First-principles data

[r2SCAN meta-GGA] La2MgNi4Sb3 [P-4m2]: permittivity at 633 nm (ε1) = 4.5, permittivity at 633 nm (ε2) = 15
[r2SCAN meta-GGA] Ge2Rh9Sn3Y3 [P-62m]: volume = 17.2 Å³ per atom
[r2SCAN meta-GGA] WO3 [P-421m]: distance to the next valence band = 0.00 eV
[r2SCAN meta-GGA] KCu(HSeO3)2Cl [P2/c]: electron mass (at 15° from a) = 12 m_e, electron mass (at 15° from the normal to the ab plane) = 18 m_e